Simulation summary

[ωB97X-D3(BJ)] gaseous WCl5(OiPr), name: pentachloro(isopropoxo)tungsten: zero-point energy = 2.893 eV
[ωB97X-D3(BJ)] gaseous TeCl3⁺, singlet, cation of: tellurium trichloride: zero-point energy = 0.110 eV